Calculated properties

According to HSE06, the Cu-Al compound Cu5Al2 [I4/mmm, No. 139] (under an applied pressure of 2.5 GPa) has an atomic volume of 12.4 A^3/atom. At the SOGGA11 level, Pb4CdS5 [R-3m] shows a calculated minimum direct energy gap of 0.351 eV. At the r2SCAN level, the Ti-Mo-Mn compound TiMoMn4 [F-43m, No. 216] shows an atomic volume of 12.3 A^3/atom. According to r2SCAN, SiGe5 [P2_1/m, No. 11] has an enthalpy of formation of 0.01 eV/atom. According to PET-OMAD-S (machine-learned potential), InB3N4 [Amm2, No. 38] ((010) plane strained biaxially by -0.75%) has an atomic volume of 9.6 A^3/atom. According to r2SCAN, Mg3Zn3Se5Te [P3m1, No. 156] has an atomic volume of 25.5 A^3/atom. At the PET-OMAD-S (machine-learned potential) level, Si5CSn4 [R3m, No. 160] shows a lowest zone-centre optic mode frequency (negative when imaginary) of 36.85 1/cm. According to LDA, SrCaZrVO6 [F-43m] has a total magnetic moment per atom of 0.08 Bohr magnetons per atom. According to r2SCAN, MnHgF2 [C2/m] (+3% biaxial strain in the (001) plane, other dimensions held) has a total magnetic moment per atom of 0.00 Bohr magnetons per atom. According to PBEsol, the Fe-Ir-Ni compound Fe3Ir2Ni5 [P3m1, No. 156] (+3% strain along the [0001] axis, no transverse cell relaxation) has a DOS within ~0.2 eV of EF of 1.349 states/eV per atom, a spin polarization near EF of -23.88 %, a largest atomic spin magnetic moment of 2.586 μB, an energy relative to the unstrained structure of 10.40 meV/atom and a tension-positive uniaxial stress of 9.418 GPa. At the PBEsol level, Fe2Pt3Al [Cmmm] (spins ferromagnetic) shows a DOS within ~0.4 eV of EF of 0.709 states/eV per atom, a spin polarization near EF of -53.30 % and a largest atomic spin magnetic moment of 2.913 μB. At the r2SCAN level, KLiCrO4 (potassium lithium chromium oxide) [I-4, No. 82] shows an enthalpy of formation of -2.07 eV/atom. At the HSE06 level, SrLaRu2Ge2 (strontium lanthanum ruthenium germanide) [P4mm, No. 99] shows an atomic volume of 22.9 A^3/atom. At the HSE06 level, Fr3YLu2S6 [C2/m] (at 2 GPa) shows a lattice constant a of 6.930 Å, a cell parameter along the b axis of 12.00 Å, a c lattice constant of 8.381 Å, a ρ_calc of 6.443 g/cm^3, an average nearest-neighbor distance of 2.899 Å and a shortest bond length from Y to its first coordination sphere of 2.746 Å. At the TM level, Y4IrO3 (yttrium iridium oxide) [Cmmm, No. 65] shows a DOS within ~0.2 eV of EF of 0.591 states/eV per atom. At the r2SCAN level, Zr2BiAs (zirconium bismuth arsenide) [R-3m, No. 166] shows a Debye temperature (elastic) of 293.8 K.